With SOGGA, we obtain for Al2NiRu4W (space group R-3m) (+2.4% biaxial strain in the (10-10) plane) a DOS near E_F (about ±0.2 eV) of 0.739 states/eV per atom.
Calculations on CaSrNI (space group R-3m) with r²SCAN+D3(BJ) yield a formation energy of -1.5 eV per atom.